Simulation summary

HSE06 predicts that Mg4CdO5 in C2/m has a computed direct gap Eg^dir of 4.88 eV and a computed band gap including spin-orbit coupling of 4.43 eV. HSEsol predicts that Al7Zn16Ag7Tl2Te32 in Cmm2 (spin polarization neglected) has a computed VBM–CBM gap of 0.89 eV. r2SCAN+rVV10 predicts that Bi3In4Te in P4mm has a density of 8.14 g/cm³, a decomposition energy ΔEd (compound minus competing phases) of 37 meV/atom, an atomisation energy per atom of 2.69 eV per atom and an electronic density of states at the Fermi level N(EF) of 0.27 per eV per atom. r2SCAN gives ZnSb2O6 in P42/mnm an E_form of -1.60 eV per atom.